Simulation summary

At the PBEsol level, the (010) Pt2 Ru5 surface (Immm, #71) (d_slab = 7.6 Å) shows a work function Φ of 5.17 eV.

According to PBEsol, the (110) Al1 Ru2 Sc3 surface (P4/mmm, #123) (d_slab = 4.6 Å) has a work function Φ of 4.04 eV.

At the r2SCAN+SOC level, the (110) Sc1 Zn2 Zr1 surface (Fm-3m, #225) (d_slab = 4.7 Å) shows a work function Φ of 3.46 eV.

At the PBEsol level, a neutral Si vacancy in a sheet of Ti2SiAsTe2 (24-atom cell) shows a work function Φ of 4.61 eV.

At the PBEsol level, the (101) In3 Sc2 Sr1 surface (P4/mmm, #123) (d_slab = 6.9 Å) shows a work function Φ of 3.50 eV.

At the MS0 level, a (110) film of Ir4Zn5 (about 11 Å thick ({100} on the underlying cubic axes)) shows a work function Φ of 5.17 eV.

At the r²SCAN level, the (001) Ba3 Ca4 surface (I4/mmm, #139) (d_slab = 15.5 Å) shows a work function Φ of 2.21 eV.

At the r²SCAN level, the (100) C5 Nb2 Ti3 surface (C2/m, #12) (d_slab = 8.9 Å) shows a work function Φ of 3.91 eV.

According to r2SCAN+SOC, the (100) La5 P4 Sb1 surface (C2/m, #12) (d_slab = 18.6 Å) has a work function Φ of 2.80 eV.

At the TASK level, the (11-20) K1 Rh1 Se2 surface (R-3m, #166) (d_slab = 5.8 Å) shows a work function Φ of 3.23 eV.

At the HSE12 level, the (11-20) surface of Fe3Ga2 (R-3m) (6.1 Å film) (remark: doubtful: the cells may be in different spin or electronic states, so their differences needn't come from the stated change) shows a work function Φ of 4.72 eV.

At the optB88-vdW level, the (11-20) As1 Sr1 surface (P-6m2, #187) (d_slab = 14.4 Å) shows a work function Φ of 2.85 eV.